r2SCAN ΔSCF on r2SCAN+rVV10 geometries run on (-111)-oriented monoclinic HfO2 with a hydroxylated surface holding 2.3 terminal OH, 2.3 bridged OH and 2.3 H2O per square nanometre, C atom (in C9H21O3Ti; bonded to 3 H and C; one of 6 alike) of the adsorbed product of the step O-H* + Ti(OiPr)4 → O-Ti(OiPr)3* + iPrOH, coverage 0.76 per nm² (remark: not checked against measurements; the product may have lower forms) finished: core-level C 1s binding-energy shift (relative to C bonded to 3 H and C in gaseous Ti(OiPr)4) = -0.54 eV, initial-state part of the C 1s shift (relative to C bonded to 3 H and C in gaseous Ti(OiPr)4) = 0.21 eV, final-state (screening) part of the C 1s shift (relative to C bonded to 3 H and C in gaseous Ti(OiPr)4) = -0.75 eV
r2SCAN+rVV10 run on isolated slab with 8 metal-atom layers built from bulk non-polar Pbcn Hf0.5Zr0.5O2 in the (101) orientation, indexed on a 4.9 × 5.7 × 5.2 Å cell, Hf and Zr in alternate planes, with 2 H2O taken up on each face per 41 Å² cell (remark: not checked against measurements; it may have no barrier to the lower form; sensitive to the arrangement of H; only metastable) finished: ⟨d_M–O⟩ for μ_3-O at the higher-E_vac surface = 2.14 Å, average Bader charge of 3-fold cation-coordinated oxygen at the higher-vacuum-level surface = -1.32 e, ⟨d(OH–cation)⟩ for OH bound to 1 cation (higher-vacuum-level surface) = 1.99 Å, avg. Bader charge of 1-fold cation-coordinated OH on the slab face with higher E_vac = -0.66 e, average cation–OH bond length for OH coordinated to 2 cations on the higher-vacuum-level face = 2.21 Å, average Bader charge of OH bonded to 2 cations on the surface with the higher vacuum level = -0.71 e